Calculated properties

- cubic Na2MnH6 (Fm-3m): DFT-LDA largest on-site spin moment 2.916 μB, Voigt-Reuss-Hill Poisson ratio ν_VRH 0.255, aggregate compressional wave velocity V_P 4.878 km s⁻¹, aggregate shear-wave velocity V_S 2.797 km s⁻¹, Debye temperature derived from elastic moduli 430.5 K